r²SCAN predicts that the Mg-In compound Mg3In4 [Cmmm] has an elastic tensor component C11 of 69.2 GPa, an elastic tensor component C12 of 32.7 GPa, an elastic tensor component C13 of 33.8 GPa, an elastic tensor component C22 of 86.9 GPa, an elastic tensor component C23 of 27.8 GPa and an elastic tensor component C33 of 75.1 GPa.